Crystal; Space group; Case; Functional; Remark; Result
amorphous In-Zn oxide (In:Zn = 1:1); -; "O atom (bonded to 1 In and 2 Zn; 2.82 Å from the defect) at an O vacancy holding two H (charge 0; as two H on metals; the missing O was bonded to 2 In and 1 Zn; nearest metals Zn at 1.9 Å, In at 2.0 Å, In at 2.1 Å, In at 3.1 Å and In at 3.4 Å)"; r2SCAN meta-GGA; "not checked against measurements; a learned potential made the glass; includes a lasting rearrangement of the glass; with the core hole its sign may differ"; "initial-state O 1s binding-energy shift (relative to its element's mean in the defect-free film) -0.55 eV; initial-state O 1s binding-energy shift (relative to the same atom without the defect) -0.19 eV"
OH-terminated amorphous SiO2 (4.1 OH nm⁻²); -; methanethiol adsorbed, 10 Pa gas pressure, 1.45 nm² cell; transition-state theory on HSE06-D3(BJ)//r²SCAN+rVV10; "not checked against measurements; one patch of a glass that a learned potential made; the slab has a lower form"; log10 of the equilibrium fractional coverage by the intact molecule, ignoring reactions (250 °C) -4.8
Si; -; N_{Si}-Zn_{Si}, charge 0, spin 1/2, about Cs symmetry, nucleus: Si with 3 Si at 2.32 to 2.36 Å and 1 Zn at 2.48 Å, with the most spin, mean of 2 alike; DD-PBE0 on HSE06 geometries; the isotropic part lacks core polarization; "isotropic ²⁹Si hyperfine coupling a -62.4 MHz; axial ²⁹Si hyperfine coupling b (A∥ = a + 2b) -19.2 MHz"
the gas-phase dissociative ionization e⁻ + GaMeEt → GaMe + C2H5⁺ + 2 e⁻; -; -; ωB97M-V//ωB97X-D3(BJ); not checked against measurements; thermochemical threshold energy at 0 K 9.15 eV
low-density amorphous structure of InGaZnO4 at 5.53 grams per cubic centimetre; -; O atom (bonded to 1 Ga and 2 Zn at 1.83 to 2.10 Å), undefected host, quenched structure no. 8; LAK on r²SCAN geometries; "such values missed their lab check; a learned potential made the glass; the sign means little, as η is near 1"; quadrupole coupling C_Q of ¹⁷O 4.74 MHz
baddeleyite (ZrO2); -; point defect C_{O}, charge +3, at a 3-fold site of O, C1 symmetry, local vibrational mode: the highest of 2; r2SCAN meta-GGA; -; "share of the mode's kinetic energy (on the defect's C) 0.60; share of the mode's kinetic energy (on an O 1.38 Å from the defect's C) 0.31; share of the mode's kinetic energy (on an O 1.40 Å from the defect's C) 0.07"
trigonal Nb2N (niobium nitride); P-31m; vacancy-assisted silver migration, on the Nb sublattice, in a pair with one Nb vacancy; HSE06 on r²SCAN geometries; "not checked against measurements; a hybrid on so coarse a k-mesh is unreliable in a metal; activation energies built on it missed their lab check"; migration barrier (within the (001) plane) 3.49 eV
polar o-HfO2 with 3.12% of the cations replaced by Mg and 1.56% of the O sites left vacant as compensation; -; one Hf31MgO63 quasi-random supercell as a single-domain (111) film, equibiaxial strain of +3%, Voigt axes set with 1 on the long axis and 3 on the polarization vector counted from the fluorite structure; r2SCAN meta-GGA; "not checked against measurements; functionals disagree widely"; piezoelectric constant e33 -2.18 C/m²
surface step Ti(CH3)(NH)Cl3* + H* → Ti(NH)Cl3* + CH4* on the N/Ti-terminated (100) face of TiN; -; -; harmonic transition-state theory on r²SCAN+rVV10//rev-vdW-DF2; the same calculation in rev-vdW-DF2 missed its lab check on barriers; "log10 of the forward rate constant in s⁻¹ (200 °C, per site at unit coverages) -0.9; log10 of the forward rate constant in s⁻¹ (300 °C, per site at unit coverages) 1.3; log10 of the forward rate constant in s⁻¹ (400 °C, per site at unit coverages) 2.9; log10 of the backward rate constant in s⁻¹ (300 °C, per site at unit coverages) -10.3"
[Sn(NH3)4]²⁺(aq); -; sawhorse geometry, spin singlet; B3LYP-D4/C-PCM with 12 explicit outer waters; -; "mean bond length from Sn to ammonia 2.391 Å; number of hydrogen bonds donated to the outer waters 6; number of hydrogen bonds accepted from the outer waters 0.00"
perovskite modification of KTaO3; -; (001)-oriented film under +1% biaxial strain, Amm2 phase, pseudocubic axes with a ≤ b; DFT (PBEsol); "not checked against measurements; the cell is polar, so this may be a frozen ferroelectric's response; the soft mode is very sensitive to the pseudopotentials"; ionic polarization from formal charges 12.5 μC/cm²
4H-SiC; P63mc; point defect W_{C}, Wyckoff site 2b, CN = 4 (Si), d_avg = 1.88 Å, elemental reservoirs; HSE06 hybrid DFT; "a hybrid suits this metal reservoir poorly; not checked against measurements"; "formation energy with Fermi level in mid gap 9.02 eV; most stable charge with Fermi level in mid gap 1 e; formation energy with Fermi level at valence band top (charge +3) 5.58 eV; formation energy with Fermi level at valence band top (charge +2) 6.20 eV; formation energy with Fermi level at valence band top (charge +1) 7.45 eV; formation energy with Fermi level at valence band top (charge 0) 9.20 eV"
dissociative attachment of a free electron to an isolated AsN molecule to form As⁻ and N; -; parent molecule: arsenic mononitride; B2GP-PLYP-D3(BJ)//ωB97X-D3(BJ); not checked against measurements; thermochemical threshold energy at 0 K 4.17 eV
bare Cu(110) following bromine adsorption, 11.2 × 10¹⁴ cm⁻² Br added; -; reaction Br(g) → Br(surface), 0.72 nm² slab cell; r²SCAN+rVV10; "this method missed its lab check; a rebuilt layer, which a real surface needn't reach"; mean reaction energy (from zero up to this coverage) -2.92 eV
one V atom on suspended single-layer 1H-MoS2 containing one Mo vacancy; -; -; r²SCAN+rVV10; this method missed its lab check; "binding energy (at its deepest site, against the free atom, positive if bound) 12.26 eV; energy relative to the free atom (at the transition state for passing through) -6.35 eV; energy relative to bulk V (at its deepest site) -7.35 eV; energy relative to bulk V (at the transition state for passing through) -1.44 eV; energy relative to an adatom on the pristine sheet (at its deepest site) -9.82 eV; energy relative to an adatom on the pristine sheet (at the transition state for passing through) -3.91 eV"
a-In–Ga–Zn–O with cation ratio In:Ga:Zn = 5:1:6; -; "O atom (bonded to 4 In; 3.22 Å from the defect) at interstitial H (charge -1; as H on metal; nearest metals Zn at 1.7 Å, Zn at 1.7 Å, Zn at 1.8 Å, In at 2.9 Å and Zn at 3.3 Å)"; r2SCAN meta-GGA; "such values missed their lab check; a learned potential made the glass; usually not the lowest form at this charge; includes a lasting rearrangement of the glass"; "quadrupole coupling C_Q of ¹⁷O -1.17 MHz; field-gradient asymmetry η 0.25"
CH3CH(CH3)NCHCHNC(CH3)CH3/CoAl(110) with mixed Al/Co termination; -; -; rev-vdW-DF2; -; "shortest bond from adsorbate C to surface Co 1.99 Å; shortest bond from adsorbate N to surface Co 2.02 Å; shortest bond from adsorbate N to surface Al 1.99 Å; longest C-C bond length within the adsorbate 1.53 Å; longest C-N bond length within the adsorbate 1.49 Å"
Ni(iPr-dad)2 adsorbed on Ni-terminated δ-Ni2Si(100) (axes b < a < c); -; iPr-dad: 1,4-diisopropyl-1,4-diazabutadiene; detailed balance with unit sticking on rev-vdW-DF2; this method missed its lab check on binding energies; "log10 of the desorption rate constant in s⁻¹ (200 °C) -3.0; log10 of the desorption rate constant in s⁻¹ (300 °C) 1.0; log10 of the desorption rate constant in s⁻¹ (400 °C) 3.8"
isolated Ca⁰–Ir⁰ atom pair; -; lowest-energy electronic solution found, vs. two non-interacting atoms; scalar-relativistic Hartree-Fock; not checked against measurements; "interaction energy (0.7 Å apart) 665.0 eV; interaction energy (0.8 Å apart) 390.4 eV; interaction energy (0.9 Å apart) 234.2 eV"
non-crystalline HfO2 with 6.7 F atoms per square nanometre; -; reaction Hf* + 4 F* + 2 Ga(NMe2)3(g) → Hf vacancy + HfF2(NMe2)2(g) + 2 GaF(NMe2)2(g) at a top Hf atom (originally bonded to 5 F and 1 O), 1.19 nm² slab cell; ωB97M-V//r²SCAN+rVV10; "r2SCAN+rVV10 missed its lab check on which materials etch; one patch of a glass that a learned potential made; the surface is metastable, as it has a lower form"; overall reaction energy per atom removed 5.34 eV
reaction SiCl2* → SiCl* + Cl* on Ni/Si-terminated NiSi(111) precovered with 3.5 Cl per nm²; -; slab cell with a surface area of 1.16 nm²; harmonic transition-state theory on r²SCAN+rVV10//rev-vdW-DF2; "the same calculation in rev-vdW-DF2 missed its lab check on clean surfaces' barriers; the saddle has no imaginary mode on a rigid slab; the surface itself rearranges; the layer rearranges into a higher form than its reference, and a lower one may exist; any barrier to entering the layer is left out"; log10 of the reaction probability per collision from the gas (300 °C, if the layer doesn't block it) 0.0
gaseous Ir(CO); -; name: carbonyliridium; ωB97M-V//ωB97X-D3(BJ); -; "change in the cation's energy on relaxing from the neutral's geometry -0.13 eV; change in the anion's energy on relaxing from the neutral's geometry -0.11 eV"
orthorhombic Ni2SnP (nickel tin phosphide); Pnma; r²SCAN geometry, b < c < a setting; r2SCAN meta-GGA; -; mean Fermi velocity 6.40 ×10⁵ m/s
cubic Ag; Fm-3m; -; RPBE on rescaled r²SCAN geometries; not checked against measurements; bulk ballistic conductance per area at 300 K (along [10-1]) 0.867 ×10¹⁵ S/m²